First-principles data

Formula  System  Method  Remark  Result
isolated Mn atom on substrate-free 1T-SnS$_{2}$ single layer with a cross-layer S vacancy pair on nearest-neighbour top and bottom sites  -  r2SCAN+rVV10  this method missed its lab check; a lower state that displaces an atom of the sheet isn't counted  ΔE at the most stable site vs. bulk Mn -0.40 eV; energy change from an adatom on the pristine sheet to the most stable site -0.58 eV
amorphous Ga-Zn oxide (Ga:Zn = 1:2)  Ga atom (neighbours O at 1.81, 1.88 and 1.90 Å; nearest metal Zn at 2.55 Å; 2.13 Å from the defect) with the most spin in its sphere at an O vacancy holding one H (charge 0; as H on metal; the missing O was bonded to 2 Ga and 1 Zn; nearest metals Zn at 1.6 Å, Ga at 1.9 Å, Ga at 2.1 Å, Zn at 3.1 Å and Zn at 3.5 Å)  HSE06 on r2SCAN geometries  a learned potential made the glass; this form is never the stable one in HSE06  s-orbital spin population in the atom's PAW sphere 0.111 electrons; p contribution to the atom's net spin in its projector augmented-wave (PAW) sphere 0.127 electrons; on-site d spin population (PAW sphere) 0.016 electrons
bare θ-TaN(0001), ending in Ta  C atom (in C4H12NSi; bonded to 3 H and Si) of reacted SiMe3(NMe2) (split into C4H12NSi (on Ta), CH2 (on Ta) and H (on Ta)), surface concentration Γ = 1.12 nm⁻²  RPBE ΔSCF on r2SCAN+rVV10 geometries  its lab check passed, but had no case like this; the surface is metastable, as it has a lower form; other products may be lower  E$_{B}$(C 1s) (E$_{F}$ = 0, calibrated to one experimental line) 284.05 eV
non-crystalline In-Ga oxide of metal composition In:Ga = 1:1  Ga atom (bonded to 4 O; 3.48 Å from the defect) at interstitial H (charge -1; as H on metal; nearest metals In at 1.8 Å, In at 2.0 Å, Ga at 3.1 Å, Ga at 3.5 Å and Ga at 3.7 Å)  r²SCAN  not checked against measurements; a learned potential made the glass; usually not the lowest form at this charge; without the cell's charged background, about 0.2 eV higher per unit of positive charge; with the core hole its sign may differ  initial-state Ga 1s core-level binding energy shift relative to the Ga average in the defect-free film 0.01 eV; defect-induced initial-state shift in the Ga 1s binding energy of the same atom 0.08 eV
gaseous WI  name: tungsten monoiodide  binary-encounter-Bethe (BEB) theory on G0W0 levels//ωB97X-D3(BJ)  not checked against measurements  σ$_{max}$ (total electron-impact ionization) 13.2 Å²; electron energy E$_{max}$ at peak ionization cross section 52 eV
wurtzite AlN co-doped with Mg (16.7% of cation sites) and Zr (16.7% of cation sites)  uniform switching path through layered-hexagonal, (0001) film, ε$_{biax}$ = 0%, one quasirandom Al$_{32}$Mg$_{8}$Zr$_{8}$N$_{48}$ cell  LDA  not checked against measurements  ferroelectric switching barrier 218.5 meV per formula unit; reaction energy of polarization switching, E$_{final}$ − E$_{initial}$, without dopant rearrangement -6.6 meV per formula unit; spontaneous polarization P$_{s}$ (half the switched charge along c) 114.3 μC/cm²
the reaction CH2N* → CH2* + N* on Ni/Si-terminated NiSi(010) (axes b < a < c)  -  rev-vdW-DF2  not checked against measurements  ΔE$_{rxn}$ (species adsorbed separately) -0.88 eV
bare In$_{0.5}$Ga$_{0.5}$As(110) slab  etch step *GaBr2 + HBr(g) → *GaBr2-Br + H (on 1 As), where Br is shared with In (HBr splitting its H-Br bond; once the site has reacted with 2 HBr), 1.46 nm² slab model  transition-state theory on RPBE//r2SCAN+rVV10  not checked against measurements; the alloy is an ordered stand-in; the molecule first splits at other atoms  common logarithm of the rate in s⁻¹ per empty site for crossing the barrier from the gas at 1 Torr and 600 °C 1.2; log10(k/s⁻¹) at 25 °C, from an intermediate -2.5; log10(k/s⁻¹) at 250 °C, from an intermediate 4.0; log10(k/s⁻¹) at 600 °C, from an intermediate 7.5